Calculated properties

r2SCAN+rVV10 predicts that an antimony-for-germanium substitution in Y8CGe3Te4 (space group #166) (1 in 6) has a ΔE_sub of -0.7 eV.
PBEsol predicts that Sb substituting for S (site 1 of 2) in KIrS2 (space group R3m) (1 in 14) has a ΔE_sub of 2.3 eV.
PBEsol predicts that Hg substituting for Zn in ZrCuSiAs-type LaZnAsO (space group P4/nmm) (1 in 8) has a ΔE_sub of 0.9 eV.
HSE06+D3(BJ) gives Te substituting for S (site 1 of 3) in HfSn3S4Se4 (space group P1) (1 in 12) a ΔE_sub of 1.1 eV.
LDA gives a zinc-for-indium substitution in Mg2Ag2In (space group #127) (1 in 6) (remark: doubtful: it includes the strain energy of another functional's geometry) a ΔE_sub of 0.5 eV.
PBEsol gives a mercury-for-gallium substitution (site 2 of 2) in Ga2Al3BN6 (space group #146) (1 in 8) a ΔE_sub of 5.0 eV.
WC predicts that a tungsten-for-titanium substitution (site 1 of 2) in Ni3Ti-type TiPt3 (1 in 8) (remark: doubtful: it includes the strain energy of another functional's geometry) has a ΔE_sub of 2.7 eV.
mBEEF gives a boron-for-phosphorus substitution in MgNiP (space group #194) (1 in 8) (remark: doubtful) a ΔE_sub of 1.9 eV.
vdW-DF2 predicts that an antimony-for-sulfur substitution (site 2 of 10) in AgZn3InS5 (space group #1) (1 in 20) (remark: doubtful: it includes the strain energy of another functional's geometry) has a ΔE_sub of 2.7 eV.
PET-OMAD-S (machine-learned potential) gives a germanium-for-gallium substitution in LaPdGaAl (space group #160) (1 in 8) a ΔE_sub of -0.5 eV.
r2SCAN+D3(BJ)-ATM predicts that an antimony-for-hafnium substitution in CaLa2HfO6 (space group #146) (1 in 4) has a ΔE_sub of 7.8 eV.
r2SCAN predicts that an indium-for-cadmium substitution in CdAl2SnO6 (space group #164) (1 in 4) has a ΔE_sub of -2.3 eV.
PBEsol gives a silver-for-ruthenium substitution in Mn4RuCo3 (space group #47) (1 in 4) a ΔE_sub of 1.6 eV.
HSE06 predicts that a niobium-for-tungsten substitution in WAl5 (space group #182) (1 in 6) has a ΔE_sub of -0.7 eV.
WC predicts that a tin-for-silicon substitution (site 2 of 3) in ordered Ge0.4Si0.6 (space group #119) (1 in 18) (remark: doubtful: it includes the strain energy of another functional's geometry) has a ΔE_sub of 0.4 eV.
rVV10 gives an arsenic-for-selenium substitution (site 3 of 3) in Hf3Sn2S7Se3 (space group #156) (1 in 9) a ΔE_sub of 1.3 eV.